r2SCAN-D4//ωB97X-D3(BJ) gives the gas-phase dissociation RuCp(SiH3)(CO) → Ru(SiH3)(CO) + Cp (remark: not checked against measurements) a dissociation energy at 0 K of 4.12 eV.